{"compound": "hydroxylated α-Al2O3(0001), with 15.3 bridging OH per nm²", "system": "band of the antisymmetric Hf-O stretch of O bonded to two Al and Hf (mixed with the bend of OH bonded to two Al; skeletal bend at Al bonded to six O; the lower in wavenumber of 2 such; one mode per cell) at the reacting site after the step O-H* + (O)2HfCl2* → (O)3HfCl* + HCl (earlier: HfCl4 binds at O-H and loses Cl as HCl, then the grafted group loses Cl as HCl to another O-H), 1.4 nm² cell", "method": "rev-vdW-DF2", "remark": "not checked against measurements; the product may have lower forms; less sure, as it couples to atoms that were held", "infrared intensity I⊥ (per cell, field perpendicular to the surface plane) [km/mol]": 0.0}
{"compound": "H-terminated Si(100)-(2×1) (one H per dimer atom)", "system": "band of the skeletal bend at N bonded to two C and Hf (mixed with the skeletal bend at Hf bonded to three N and Si; Hf-N stretch of N bonded to two C and Hf; the lower in wavenumber of 2 such; one mode per cell) at the reacting site after the step Si-H* + Hf(NEtMe)4 → Si-Hf(NEtMe)3* + HNEtMe, 1.2 nm² cell", "method": "r2SCAN+rVV10", "remark": "not checked against measurements; the product may have lower forms", "infrared intensity I⊥ (per cell, field perpendicular to the surface plane) [km/mol]": 1.7}